Computed values

hexagonal intermetallic Li₃Pd₃Be₂(101̄0) surface (space group P6̄2m), another cut
functional: DFT-r2SCAN
surface energy γ: 1.1 J/m²

monoclinic Zn₁₆Se₁₅Br(001) surface (space group Cm)
functional: DFT-r2SCAN
surface energy γ: 0.3 J/m²

NdVO4 (space group I41/amd), (310) surface
functional: DFT-r2SCAN
surface energy γ: 0.8 J/m²

monoclinic Ga₃AsTeSe₂(010) surface (space group Cm)
functional: r2SCAN+rVV10
surface energy γ: 0.6 J/m²

monoclinic Li₂(BF₄)F(221̄) surface (space group C2/c)
functional: DFT-r2SCAN
surface energy γ: 0.3 J/m²

hexagonal TiReSi (titanium rhenium silicide) (space group P6̄2m), (202̄1) slab
functional: DFT-r2SCAN
surface energy γ: 2.9 J/m²

Cr2TeO6 (space group P42/mnm), (100) surface
functional: DFT-r2SCAN
surface energy γ: 1.6 J/m²

monoclinic SrYCl₅ (strontium yttrium chloride) (space group C2/c), (111) slab
functional: DFT-r2SCAN
surface energy γ: 0.3 J/m²